crystal	case	method	remark	reactant adsorption energy (negative if bound) [eV]	energy of the separated products relative to the separated reactants [eV]	ΔE_rxn from separated reactants to products still adsorbed on the surface [eV]	desorption energy of the gaseous byproduct [eV]
SiO2(101) (α-cristobalite, 4.9 single silanols/nm²)	reaction Zn-O-H* + Zr(NMe2)4 → Zn-O-Zr(NMe2)3* + HNMe2 (next cycle's ligand exchange; following O-H* + ZnMe2 → O-ZnMe* + CH4 and then O-ZnMe* + H2O → O-Zn(OH)* + CH4; the grafted Zn is bonded to one O and one OH of the surface), in-plane supercell area of 1.63 nm²	HSE06-D3(BJ)//r2SCAN+rVV10 with a ωB97M-V cluster correction	not checked against measurements	-2.09	-1.66	-3.01	1.36